Calculated properties

CaYHfCu4Ge4 (Imm2) was studied in r²SCAN, where its formation energy from the elements equals -0.54 eV atom⁻¹. Within r²SCAN, NaYMgWO6 (Pc) is found to have an incompressibility of 146 GPa. Within r²SCAN, Y2Si4CN6 (P21/c) is found to have a calculated band gap E_g of 3.58 eV. Within RPBE, the (100) surface of PdAsS (P213) is found to have a WF of 4.92 eV.